compound & symmetry & method & remark & ΔE_mix vs. C2/m KInP and C2/m KInAs [meV atom⁻¹] \\
\hline
K4In4As3P & P1 & LDA & doubtful: it includes the strain energy of another functional's geometry & 1.139 \\